Crystal	Symmetry	System	Method	Remark	Result
ordered Hg<sub>0.5</sub>Zn<sub>0.5</sub>S<sub>0.875</sub>Se<sub>0.125</sub>	#156	-1.5% [0001] uniaxial strain	HSE06	doubtful: it includes the strain energy of another functional's geometry	energy relative to the unstrained cell -0.680 meV/atom
Pd<sub>3</sub>Ni<sub>5</sub>	#10	+0.75% [100]/[010] shear strain	MACE-MPA-0 (machine-learned potential)	-	energy relative to the unstrained cell 0.208 meV/atom; shear stress 0.701 GPa
bcc Fe	Im-3m	+2% biaxial strain in the (001) plane, other dimensions held	EAM (force field)	-	energy relative to the unstrained cell 11.16 meV/atom; mean in-plane stress, positive in tension 7.370 GPa
ordered ZnS<sub>0.2</sub>Te<sub>0.8</sub>	#160	+1.2% isotropic strain within the (0001) plane	PET-OMat-S (machine-learned potential)	-	energy relative to the unstrained cell 2.310 meV/atom; mean in-plane stress, positive in tension 1.101 GPa